Computed values

* bare Ru(0001) versus methylated amorphous SiO2 (a model of SiOCH), with 2.8 Si-CH3 and 1.4 OH per nm², initial uptake of tricarbonyl(2,3-dimethylbutadiene)ruthenium after the inhibitor (dimethylamino)trimethylsilane (100 Pa; a layer with a one-molecule gap in each cell wherever it stays, which leaves SiOCH with none), under 10 Pa of precursor: transition-state theory on optB88-vdW//r²SCAN+rVV10 (no better than guessing on published processes) (remark: r2SCAN+rVV10 missed its lab check on sticking probabilities; first steps on ideal surfaces, not a film's selectivity; one patch of a glass that a learned potential made; the slab may have a lower form; this approach missed its lab check on selectivity; uptake on Ru(0001) may be too high; uptake on SiOCH may be too low) base-10 logarithm of the uptake rate on Ru(0001) relative to SiOCH at 150 °C 10.5